Simulation summary

| Compound | Space group | System | Theory | Remark | Result |
|---|---|---|---|---|---|
| gas-phase reaction [BH2(NMe2)]2 → 2 BH2(NMe2) | - | - | r2SCAN-D4//PBE0-D3(BJ) | not checked against measurements | ΔH_298K of dissociation 76.0 kJ mol⁻¹ |
| HfO2 | Pca21 | Si on Hf's site, in its lowest form at each charge | HSE06 hybrid DFT | not checked against measurements | (0/1+) defect level above the top of the valence band 0.98 eV; pressure coefficient of the energy separation from the VBM up to the (+1/0) level -5 meV/GPa; linear pressure coefficient of E<sub>CBM</sub> − ε(+1/0) 13 meV/GPa |
| clean, distorted cubic TaN(100) surface | - | O atom (bonded to H and C, and to Ta of the surface) of intact adsorbed acetic acid, coverage 0.65 per nm² | PBEsol ΔSCF on r2SCAN+rVV10 geometries | not checked against measurements; the thin slab distorts; the surface is metastable, as it has a lower form; the slab is probably too thin, so it may be 0.4 eV off; at best metastable, as a reacted form is lower | oxygen 1s binding energy plus the work function of the adsorbate-free surface, relative to the 1s binding energy of oxygen bonded to hydrogen and carbon in AcOH vapor -3.07 eV |
| W-doped InGaZnO<sub>4</sub> (R3m, 6.25% of In sites, 7.7×10²⁰ cm⁻³) | - | crystal with Ga and Zn in separate layers, periodic array of neutral dopants, at the undoped r2SCAN lattice, site symmetry 3m, no spin-orbit coupling | r2SCAN meta-GGA | not checked against measurements; dopant states pin the Fermi level, so the carrier count is an estimate | doping-induced valence band edge shift (aligned at the host cores) 0.000 eV; unfolded spectral weight of the valence band maximum 99 %; proportion of the VBM wavefunction residing on W 0.0 %; valence-band-edge spin splitting ΔE<sub>v</sub> (minority − majority) 0.001 eV; E<sub>C</sub>(doped) − E<sub>C</sub>(undoped) with the host cores aligned 0.008 eV; Bloch spectral weight of the CB edge 91 % |
| β-Si<sub>3</sub>N<sub>4</sub>(0001) (NH<sub>2</sub>: 6.0 nm⁻², NH: 6.0 nm⁻²) | - | etch step (*N)SnF3 + HF(g) → *NH + SnF4(g) (HF breaking the last Sn-N back bond; once the site has reacted with 2 HF; Sn in place of the reacting Si atom; the site also has a dative bond to *NH; the site also has a dative bond to *NH2), 1.50 nm² cell | r2SCAN+rVV10 | - | ZPE correction to the activation energy from the adsorbed state -0.05 eV; change in zero-point energy from the separated reactants to the transition state 0.02 eV; ZPE correction to the reactant adsorption energy 0.08 eV; ΔE<sub>ZPE</sub> (separated reactants → separated products) 0.05 eV |
| Ag_Zr in a-Cu<sub>50</sub>Zr<sub>50</sub> | - | mean over sites | r2SCAN meta-GGA | not checked against measurements; a learned potential made the glass; only 1 site gave a value | site-substitution energy against elemental bulk Ag and Zr 0.42 eV |
| amorphous In-Ga-Zn oxide (In:Ga:Zn = 2:3:1) | - | Ga atom (bonded to 5 O; 3.81 Å from the defect) at an O vacancy (charge 0; the missing O was bonded to 2 In and 1 Ga; nearest metals In at 2.2 Å, In at 2.3 Å, Ga at 2.9 Å, In at 3.0 Å and Zn at 3.4 Å) | LAK on r2SCAN geometries | such values missed their lab check; a learned potential made the glass; it may ionize in a larger cell | C_Q (e²qQ/h) of ⁷¹Ga 13.6 MHz |
| three-coordinated Ge defect (2 × Ge, 1 × O neighbors) near the interface of Ge(001) with Al<sub>2</sub>O<sub>3</sub> | - | 0.2 Å into the Ge from interface 2, the lower (001) face of Ge against Al2O3, Fermi level at the VBM of Ge, against H2 molecules | r2SCAN meta-GGA | one site in one model; not checked against measurements | formation energy of the defect in charge state +1 relative to the same site passivated by hydrogen 0.52 eV; formation energy of the defect in charge state 0 relative to the same site passivated by hydrogen 0.57 eV; formation energy of the defect in charge state -1 relative to the same site passivated by hydrogen 0.51 eV |
| solid Ga(C11H22N3Si2)(Me)2 (C11H22N3Si2 has SMILES C[Si](C)(C)[N-]c1cccc(N[Si](C)(C)C)n1) | - | molecular crystal, space group P21/c, 4 formula units per primitive cell, hypothetical packing copied from the Al analogue | r2SCAN+rVV10//rev-vdW-DF2 | the same calculation in rev-vdW-DF2 missed its lab check on differences between like compounds | sublimation energy at 0 K without ZPE 118.8 kJ mol⁻¹; enthalpy of sublimation at 298 K, estimated as the static sublimation energy minus 2RT 113.8 kJ mol⁻¹ |
| Ir–ring bond cleavage in adsorbed Ir(cyclo[CCHCHCHCH]) on Ir(211), giving Ir* and cyclo[CCHCHCHCH]* | - | - | optB88-vdW//rev-vdW-DF2 | the same calculation in rev-vdW-DF2 missed its lab check | barrier height from the adsorbed reactant to the transition state 1.32 eV |
| NiAl | No. 221 | cleavage fracture on (211) planes, cut between atomic planes 1.17 Å apart, with Ni and Al outermost on both sides | r2SCAN meta-GGA | not checked against measurements | work of cleavage into two relaxed (1×1) surfaces 4.36 J m⁻²; ideal work of separation W<sub>sep</sub> to create two unrelaxed surfaces 4.64 J m⁻²; maximum traction under rigid separation 28.9 GPa; opening δ at σ<sub>max</sub> 0.6 angstrom; rigid decohesion energy per bond crossing the cleavage plane 0.36 eV |
| uncoated TiN(100) substrate | - | ordered monolayer of the phosphonic acid C8H19O3P (R-PO(OH)2 → RPO3* + H2, R = octyl), 3.74 molecules per nm², 1 per cell | r2SCAN+rVV10 on rev-vdW-DF2 geometries | not checked against measurements | ΔE<sub>rxn</sub> per molecule (vs uncoated surface + gas, negative if favourable) -3.66 eV; Φ<sub>bare</sub> 2.79 eV |
| Mo(110) (clean surface) | - | F atom (bonded to Si) of intact adsorbed SiF4, coverage 0.89 per nm² | r2SCAN ΔSCF on r2SCAN+rVV10 geometries | its lab check passed, but had no case like this; at best metastable, as a reacted form is lower | F 1s core-electron binding energy (CEBE) from E<sub>F</sub> on a scale anchored to one measured line 685.93 eV |
| the reaction Al(N(CH3)2)(dmap)* → Al(dmap)* + N(CH3)2* on Al-terminated θ-CuAl2(001) | - | dmap: 1-dimethylamino-2-propoxide | rev-vdW-DF2 | the saddle has no imaginary mode on a rigid slab | d<sub>TS</sub>(Al-N), breaking bond 3.81 angstrom; ZPE correction to the forward barrier -0.07 eV |
| wurtzite GaN with Ti on 18.8% of the cation sites and compensating vacancies on 6.25% of the cation sites | - | stress-free, one quasi-random Ga36Ti9N48 cell | r2SCAN+rVV10 | not checked against measurements | lattice parameter a 3.211 angstrom; unit-cell edge c 5.145 angstrom |
| isolated system of one neutral hydrogen atom and one neutral indium atom | - | lowest electronic state found, positive if the In end is positive | scalar-relativistic r2SCAN | - | μ at 0.25 Å separation -0.02 D; μ at 0.3 Å separation -0.01 D; μ at 0.35 Å separation -0.01 D; μ at 0.4 Å separation -0.01 D; μ at 0.45 Å separation -0.04 D; μ at 0.5 Å separation -0.08 D |